{"formula": "amorphous Ga-Zn mixed oxide with a molar Ga-to-Zn ratio of 2:1", "case": "Ga atom (neighbours O at 1.83, 1.84, 1.86 and 1.88 Å; nearest metal Zn at 3.03 Å; 4.47 Å from the defect) at an O vacancy (charge +1; the missing O was bonded to 2 Ga and 1 Zn; nearest metals Ga at 1.6 Å, Zn at 2.0 Å, Ga at 2.5 Å, Zn at 2.9 Å and Ga at 3.1 Å)", "xc": "LAK on r2SCAN geometries", "remark": "not checked against measurements; a learned potential made the glass; the isotropic part lacks core polarization; this form is never the stable one in HSE06", "isotropic hyperfine parameter for ⁶⁹Ga [MHz]": 86.0, "gallium-69 principal hyperfine value of least magnitude [MHz]": 83.0, "intermediate-magnitude principal value of the ⁶⁹Ga hyperfine tensor [MHz]": 83.0, "⁶⁹Ga HFC tensor principal value of greatest magnitude [MHz]": 93.0}
{"formula": "a-InGaZnO₄ (cooling rate 270 K/ps)", "case": "Ga atom (neighbours O at 1.87, 1.92, 1.98, 1.99 and 2.06 Å; nearest metal In at 3.00 Å; 4.92 Å from the defect) at an O vacancy (charge +1; the missing O was bonded to 1 In, 1 Ga and 2 Zn; nearest metals Ga at 1.8 Å, In at 2.1 Å, Zn at 2.3 Å, Zn at 2.5 Å and In at 3.6 Å)", "xc": "DFT-r2SCAN", "remark": "not checked against measurements; a learned potential made the glass; this method's Ga and In couplings were 30 to 70% too small in two measured radicals; the isotropic part lacks core polarization; this form is never the stable one in HSE06", "isotropic hyperfine parameter for ⁶⁹Ga [MHz]": 81.2, "gallium-69 principal hyperfine value of least magnitude [MHz]": 78.4, "intermediate-magnitude principal value of the ⁶⁹Ga hyperfine tensor [MHz]": 78.6, "⁶⁹Ga HFC tensor principal value of greatest magnitude [MHz]": 86.7}
{"formula": "amorphous In-Ga oxide (In:Ga = 1:5)", "case": "Ga atom (neighbours O at 1.88, 1.90, 1.98, 1.98 and 2.01 Å; nearest metal Ga at 2.88 Å; 4.74 Å from the defect) at an O vacancy holding one H (charge 0; as H on metal; the missing O was bonded to 3 Ga; nearest metals Ga at 1.9 Å, Ga at 1.9 Å, Ga at 2.0 Å, Ga at 3.1 Å and Ga at 3.6 Å)", "xc": "HSE06 on r2SCAN geometries", "remark": "not checked against measurements; a learned potential made the glass; this method's Ga and In couplings were 30 to 70% too small in two measured radicals; the isotropic part lacks core polarization; this form is never the stable one in HSE06", "isotropic hyperfine parameter for ⁶⁹Ga [MHz]": 38.3, "gallium-69 principal hyperfine value of least magnitude [MHz]": 37.2, "intermediate-magnitude principal value of the ⁶⁹Ga hyperfine tensor [MHz]": 37.2, "⁶⁹Ga HFC tensor principal value of greatest magnitude [MHz]": 40.5}
{"formula": "amorphous Ga2O3", "case": "Ga atom (neighbours O at 1.85, 1.88, 1.91, 1.97 and 2.02 Å; nearest metal Ga at 2.84 Å; 5.26 Å from the defect) at an O vacancy (charge +1; the missing O was bonded to 3 Ga; nearest metals Ga at 1.8 Å, Ga at 2.1 Å, Ga at 3.0 Å, Ga at 3.2 Å and Ga at 3.3 Å)", "xc": "LAK on r2SCAN geometries", "remark": "not checked against measurements; a learned potential made the glass; the isotropic part lacks core polarization; this form is never the stable one in HSE06", "isotropic hyperfine parameter for ⁶⁹Ga [MHz]": 25.2, "gallium-69 principal hyperfine value of least magnitude [MHz]": 23.5, "intermediate-magnitude principal value of the ⁶⁹Ga hyperfine tensor [MHz]": 23.6, "⁶⁹Ga HFC tensor principal value of greatest magnitude [MHz]": 28.5}